First-principles data

formula & case & functional & remark & maximum cross section σ$_{max}$ of the sole O K-edge absorption peak [Mb] \\
\hline
underdense amorphous InGaZnO$_4$ of density 5.24 g/cm³ & O atom (neighbours Ga at 1.83 Å (which has 4 O), Ga at 1.89 Å (4 O), Zn at 1.94 Å (4 O)), pristine, quenched model 4, 1 eV broadening, energies calibrated against the measured ZnO peak & LAK with a full core hole on r²SCAN geometries & not checked against measurements; a learned potential made the glass & 1.10 \\